Simulation summary

HISS + one-dimensional multiphonon theory with HSE06 coupling predicts that the Be_Ga–V_O pair in β-gallium sesquioxide (C2/m, #12) (4 O around the Ga site (mean 1.84 Å) and 3 Ga around the O site (mean 1.91 Å), M = 1 μ_B for charge 0, 0 μ_B for charge -1, charge -1 in its metastable form) (remark: one charge is never the lowest (negative U); the host also self-traps holes; other routes probably dominate; such values missed their lab check badly, and real capture can be far faster) has a hole capture cross-section σ_p at room temperature via direct multiphonon emission, defect charge q = -1 before capture of 5.8e-24 cm².